As replacing O (As(O)) in SiGeN2O in P2_1 (25% As substitution) was studied in r²SCAN, where its total spin moment per cell equals 1 μ_B and its largest on-site spin moment equals 0.399 μ_B.

Cl substituting for Se (site 1 of 5) in W4S3Se5 in P3m1 (6.67% Cl) was studied in PBE+D3(BJ) (remark: doubtful), where its total spin moment per cell equals 0.163 μ_B and its largest on-site spin moment equals 0.026 μ_B.

B replacing Si (B(Si)) in SiSe2 in Ibam (8.33% B substitution) was studied in PBE+D3 (remark: doubtful: the moment doesn't fit the electron count, so bands are partly filled on this k-mesh), where its total spin moment per cell equals 0.888 μ_B and its largest on-site spin moment equals 0.101 μ_B.

S replacing Cl (S(Cl)) in BeCl2 in C2/c (site fraction 1/20) was studied in r2SCAN+D3(BJ), where its total spin moment per cell equals 1 μ_B and its largest on-site spin moment equals 0.536 μ_B.

Within r²SCAN, a neutral Ba vacancy defect (Vac(Ba)) in Ba2ZrTiO6 in Fm-3m (supercell of 40 atoms) (remark: doubtful: the moment doesn't fit the electron count, so bands are partly filled on this k-mesh) is found to have a total spin moment per cell of 0.667 μ_B and a largest on-site spin moment of 0.035 μ_B.

Within r²SCAN, Ti replacing In (Ti(In)) in KInTe2 in I4/mcm (site fraction 1/8) is found to have a total spin moment per cell of 1 μ_B and a largest on-site spin moment of 0.835 μ_B.

Within GGA-PBE, As substituting for S (next to 2 Nb and 1 W) in VW2NbS8 in Pmm2 (6.25% As) (remark: doubtful) is found to have a total spin moment per cell of 0.000 μ_B and a largest on-site spin moment of 0.000 μ_B.

Within GGA-PBE, a neutral Se vacancy defect (Vac(Se)) in a sheet of TiSSe (supercell of 36 atoms) is found to have a total spin moment per cell of 1.313 μ_B and a largest on-site spin moment of 0.123 μ_B.